Calculated properties

Crystal; Symmetry; Functional; Result
monoclinic La2NiRuO6; P21/c, No. 14; r2SCAN+U; calculated least direct gap 0.43 eV
monoclinic Ge2SiO6; C2, No. 5; r²SCAN; "density 3.76 g/cm³; energy above competing phases 48 meV/atom; cohesive energy 5.45 eV/atom"
MnZrS2; P63/mmc; r²SCAN; bulk modulus 108 GPa
orthorhombic lithium gallium disulfide; Pna21, No. 33; an optimally tuned hybrid (PBE-based, with a spin-orbit correction); calculated excess of the least direct gap over the band gap, by the optimally tuned hybrid 0.00 eV